Computed values

## O vacancy with added H near the interface of SiO2 on the polar faces of GaN, depth 0.7 Å in a-SiO₂ from interface 1 with the Ga face (0001) of GaN
DFT (r2SCAN) results
remark: one site in one model; the passivant doesn't stay bonded at the defect; not checked against measurements
binding energy (positive if bound) relative to interstitial H 3.9 Å into the amorphous SiO2 (Fermi level at the VBM of GaN): -1.35 eV